Simulation summary

CaBe2CS in P3m1, (11-20) surface, 6.9 Å film; PBEsol; CBM depth below vacuum 1.6 eV
Nb1 S6 W2 in Cm; PBE (remark: doubtful: it includes the strain energy of another functional's geometry); heat of formation -0.9 eV/atom